Computed values

| compound | symmetry | theory | conduction-band effective mass [m0] |
|---|---|---|---|
| SrRaSeTe | R3m | DFT (PBEsol) | 0.38 |
| Mg3Hg2S2Te3 | Imm2 | BEEF-vdW | 0.09 |
| Ga5P4As | R3m | TASK | 0.30 |
| LaAgMo2O8 | I-4 | r2SCAN+rVV10 | 1.61 |
| AuRbClF2 | C2/m | rev-vdW-DF2 | 4.23 |
| ZnK2SiS4 | I-4 | mBEEF | 0.46 |
| ZnRbAs | P-6m2 | PBEsol+D3(BJ) | 0.06 |
| CsLiTeBr4Cl2 | C2 | DFT (PBEsol) | 1.49 |
| K2Ca2IBr5 | P1 | r2SCAN+rVV10 | 0.37 |
| InAlO3 | R-3 | DFT (LDA) | 0.29 |
| Ga2CuAuO4 | P-6m2 | TASK | 0.49 |
| YLiS2 | I-42d | EV93 | 0.95 |
| WMoHg2O8 | C2 | optB86b-vdW+U | 0.77 |
| Mg2HgO3 | C2/c | hybrid DFT (HSE06) | 0.25 |
| GaAg2LaS4 | I-4 | HSE12s | 0.32 |
| Mg2Pb2S3Se | Pmm2 | r2SCAN+SOC | 0.52 |